{"compound": "wurtzite AlN co-doped with Zn (16.7% of cation sites) and Hf (16.7% of cation sites)", "system": "(0001) layer biaxially strained by -3%, one quasi-random Al32Zn8Hf8N48 structure, one polar domain", "method": "DFT-r2SCAN", "remark": "not checked against measurements", "e33 [C/m2]": 1.30, "e31 [C/m2]": -0.76, "e15 [C/m2]": -0.52, "effective piezoelectric stress coefficient e31,f of a clamped film [C/m2]": -1.25}
{"compound": "non-crystalline Ga-Zn oxide of metal composition Ga:Zn = 5:1", "system": "O atom (bonded to 2 Ga and 1 Zn; 2.11 Å from the defect) at an O vacancy (charge +2; the missing O was bonded to 3 Ga and 1 Zn; nearest metals Ga at 1.9 Å, Zn at 2.4 Å, Ga at 2.4 Å, Ga at 2.5 Å and Ga at 3.2 Å)", "method": "DFT-r2SCAN", "remark": "not checked against measurements; a learned potential made the glass; without the cell's charged background, about 0.2 eV higher per unit of positive charge; with the core hole its sign may differ", "O 1s binding energy shift in the initial-state approximation, relative to the O mean in the pristine film [eV]": 0.44, "initial-state ΔBE(O 1s) vs. the same atom without the defect [eV]": 0.33}
{"compound": "non-crystalline Ga-Zn oxide of metal composition Ga:Zn = 1:1", "system": "H atom (of a hydroxyl; nearest O at 0.997 and 1.69 Å; its O has Ga at 1.83 Å (which has 4 O), Zn at 2.03 Å (4 O)) at interstitial H (charge -1; as a hydroxyl; nearest metals Zn at 2.3 Å, Ga at 2.3 Å, Ga at 2.5 Å, Ga at 3.2 Å and Zn at 3.3 Å)", "method": "LAK on r2SCAN geometries", "remark": "such values missed their lab check, which had only other elements; a learned potential made the glass; it may ionize in a larger cell; metals trap two of the electrons, and in HSE06 such forms are almost never as stable as charge +1; includes a lasting rearrangement of the glass", "²H QCC (C_Q) [MHz]": 0.196, "asymmetry parameter η of the electric field gradient tensor": 0.17}
{"compound": "bare amorphous InGaZnO4", "system": "etch step CF4(g) → CF3 (on 1 O) + F (on 1 Ga and 1 Zn) (CF4 breaking its C-F bond), 1.16 nm² cell", "method": "r2SCAN+rVV10", "remark": "one patch of a glass that a learned potential made", "slab valence band maximum (VBM) including surface states, relative to vacuum, before reaction [eV]": -7.24, "position of the slab's lowest empty level prior to reaction, with the vacuum level set to zero [eV]": -5.32, "Δμ_⊥ per cell (initial surface → TS, outward positive) [e Å]": 0.46}
{"compound": "polar orthorhombic (Pca21) HfO2 with Ce on 6.25% of the cation sites", "system": "zero stress, one Hf30Ce2O64 special quasirandom structure (SQS)", "method": "DFT (LDA)", "remark": "not checked against measurements", "mean electronic dielectric constant": 5.34}
{"compound": "bare TiN(100) surface", "system": "inhibitor layer of trimethoxy(phenyl)silane (bound by SiPh(OMe)3 → SiC8H11O2* + CH3O*), 1.78 nm² slab cell, inhibitor loading 0.6 molecules/nm²", "method": "r2SCAN+rVV10", "Φ [eV]": 2.43}
{"compound": "bcc Mo", "system": "at the r2SCAN equilibrium geometry", "method": "DFT-PBEsol", "v_F (Fermi-surface average) [×10⁵ m/s]": 9.15}
{"compound": "baddeleyite-type HfO2", "system": "substitutional N on the O site, O site in a shell of 3 Hf, mean radius 2.08 Å, charge states +3 and +2 with net moments of 0 μB and 1 μB respectively, the +2 state being metastable", "method": "DD-r2SCAN", "remark": "one charge is never the lowest (negative U); a lower electronic state was found; one vibration describes it poorly; such values missed their lab check", "Huang–Rhys factor on the q = +3 potential energy surface, starting from the q = +2 structure": 31, "effective mode energy in charge state +3, one-dimensional +3/+2 configuration coordinate [meV]": 62, "Huang–Rhys factor on the q = +2 potential energy surface, starting from the q = +3 structure": 130, "effective mode energy in charge state +2, one-dimensional +3/+2 configuration coordinate [meV]": 32}
{"compound": "MFM capacitor at 0 V (ferroelectric: tetragonal P4mm PbTiO3 (001), both electrodes: V (001))", "system": "16 cation planes thick, ending in TiO2 below and PbO above, bcc V strained to fit the film, abrupt single-domain model", "method": "LDA on r2SCAN+rVV10 geometries", "remark": "not checked against measurements; the electrode is strained by up to 7.9%", "energy per unit area for upward polarization relative to downward [J/m^2]": 0.49}
{"compound": "α-quartz SiO2", "system": "substitutional Al on the Si site, charge +1, spin 1, about C2 symmetry, nucleus: O with 2 Si at 1.59 to 1.63 Å, 2.54 Å from the atom with the most spin, mean of 2 alike", "method": "DFT-HSE06", "remark": "HSE06, which gave the structure, may spread the hole too far", "smallest-magnitude principal value of the ¹⁷O hyperfine tensor [MHz]": 1.21, "¹⁷O A-tensor eigenvalue of intermediate magnitude [MHz]": 1.33, "oxygen-17 hyperfine interaction tensor eigenvalue farthest from zero [MHz]": -19.2, "core-polarization contribution to the ¹⁷O isotropic hyperfine coupling constant [MHz]": 5.56}
{"compound": "RhCl4(H2O)2⁻ (aq)", "system": "singlet octahedral complex", "method": "B3LYP-D4/C-PCM with no outer waters", "length of the shortest Rh–Cl bond [Å]": 2.333, "maximum bond length r_max(Rh–Cl) [Å]": 2.385, "distance between rhodium and the coordinated water oxygen [Å]": 2.139}
{"compound": "the reaction Ru(cymene)(chd)(g) + 43 O3(g) → Ru(s) + 16 CO2(g) + 43 O2(g) + 11 H2O(g)", "system": "chd: 1,3-cyclohexadiene, cymene: p-cymene", "method": "RPBE//rev-vdW-DF2", "remark": "this method missed its lab check, putting depositions too far uphill", "reaction energy without zero-point or thermal corrections [eV]": -151.20, "Gibbs free energy change at 200 °C for gaseous reactants and products each at 1 bar [eV]": -168.66, "Gibbs free energy change at 300 °C for gaseous reactants and products each at 1 bar [eV]": -172.45, "Gibbs free energy change at 400 °C for gaseous reactants and products each at 1 bar [eV]": -176.14}
{"compound": "reaction Rh(EtCp)(chd)* + O* → Rh(chd)* + cyclo[C(CH2CH3)(O)CHCHCHCH]* on Rh(111)", "system": "chd: 1,3-cyclohexadiene", "method": "harmonic transition-state theory on r2SCAN+rVV10//rev-vdW-DF2", "remark": "the same calculation in rev-vdW-DF2 missed its lab check on barriers; the path may rise further; a lower path, on which other bonds change too, may exist; only an estimate, as no saddle converged; the slab's lower magnetic state isn't used", "log₁₀(k_1/s⁻¹), forward step, per site with θ = 1 for each adsorbed reactant, T = 200 °C": 3.7, "log₁₀(k_1/s⁻¹), forward step, per site with θ = 1 for each adsorbed reactant, T = 300 °C": 5.2, "log₁₀(k_1/s⁻¹), forward step, per site with θ = 1 for each adsorbed reactant, T = 400 °C": 6.2, "log10 of the reverse rate constant in s⁻¹ at 300 °C, per site at unit coverages": -3.4}
{"compound": "non-crystalline In-Ga oxide of metal composition In:Ga = 1:1", "system": "Ga atom (neighbours O at 1.89, 1.89, 1.93 and 1.97 Å; H at 1.65 Å; nearest metal Ga at 3.00 Å; 1.65 Å from the defect) at interstitial H (charge -1; as H on metal; nearest metals Ga at 1.7 Å, Ga at 2.2 Å, In at 2.3 Å, In at 2.9 Å and Ga at 3.1 Å)", "method": "r2SCAN ΔSCF", "remark": "not checked against measurements; a learned potential made the glass; usually not the lowest form at this charge; includes a lasting rearrangement of the glass; without the cell's charged background, about 0.2 eV higher per unit of positive charge", "Ga 2p BE shift vs. mean Ga BE of the defect-free film [eV]": -0.63}
{"compound": "H-adsorbed Pt(111) (θ = 7.5 H/nm², initially adsorbate-free surface)", "system": "removal of one surface atom as PtH(g), 0.80 nm² surface cell", "method": "rev-vdW-DF2//r2SCAN+rVV10", "remark": "not checked against measurements; an upper bound; r2SCAN+rVV10's magnetism here may be an artefact", "E_rem, lowest value among the sites found, any ligands sourced from the surface [eV]": 5.89}
{"compound": "Si–Si bond rupture in aqueous medium with F⁻ as the etching species (silicon represented by the cluster Si(OH)2F–SiH3)", "system": "associative attack at 1 molar etchant, with 3 more water molecules included explicitly", "method": "ωB97M-V/SMD//B3LYP-D4", "remark": "this method missed its lab check", "electronic part (gas phase) of the Gibbs activation barrier at 25 °C [kJ mol⁻¹]": 56.2, "continuum solvation contribution to ΔG‡ at 25 °C [kJ mol⁻¹]": 4.9, "ΔZPE‡ at 25 °C [kJ mol⁻¹]": -9.2, "thermal enthalpy correction to ΔG‡ (excluding ZPE) at 25 °C [kJ mol⁻¹]": 0.4, "entropy correction (-TΔS) to the Gibbs activation energy at 25 °C [kJ mol⁻¹]": -1.9}